First-principles data

crystal & space group & system & theory & remark & result \\
\hline
ordered Ga$_{0.5}$Al$_{0.5}$P & #12 & - & r2SCAN meta-GGA & - & bulk modulus 81 GPa \\
MgCdHg$_2$Te$_4$ & #119 & - & DFT (PBEsol) & - & theoretical band gap 0.00 eV \\
Bi$_2$Ge$_3$O$_9$ & #176 & -3.6% isotropic strain within the (11$\bar{2}$0) plane & r2SCAN+D3(BJ) & - & hole mass (harmonic mean over directions) 1.188 m_e; energy relative to the unstrained cell 17.94 meV/atom; mean in-plane stress, positive in tension -5.519 GPa \\
WTi2S6 & C2/m & - & rev-vdW-DF2 & - & density of states within about 0.2 eV of the Fermi level 0.479 states/eV per atom \\
ZrAs$_2$O$_6$F$_2$ & #164 & under uniaxial strain of +2.4% in the [0001] direction & GW (G0W0@HSE06) & - & theoretical band gap 7.48 eV \\
C18H18Cl2N2O2 & P-1 & -3% biaxial strain in the (010) plane & B3PW91 & - & theoretical smallest direct gap 4.325 eV \\
SbCl5 & P63/mmc & at 0.5 GPa & HSE06+D3 & - & theoretical smallest direct gap 3.051 eV \\
SrSnSe$_2$ & #8 & - & DFT (PBEsol) & - & volume 28.4 Å³/atom \\
TiMnPtAl & F-43m & - & TASK & - & theoretical band gap 0.56 eV \\
ZnPbTe$_2$ & #123 & - & optB88-vdW & - & energy of formation -0.19 eV/atom \\
Ta$_7$Si & #139 & - & SOGGA11 & doubtful: it includes the strain energy of another functional's geometry & energy of formation -0.01 eV/atom \\
Al$_{2}$GaInP$_{2}$SbAs & #8 & (010) in-plane biaxial strain of -2% & r2SCAN meta-GGA & - & lattice constant a 14.91 Å; lattice constant b 4.124 Å; lattice constant c 6.944 Å; density 4.361 g/cm³; mean distance to the nearest neighbour 2.445 Å; shortest distance from Ga to its first shell of neighbours 2.442 Å \\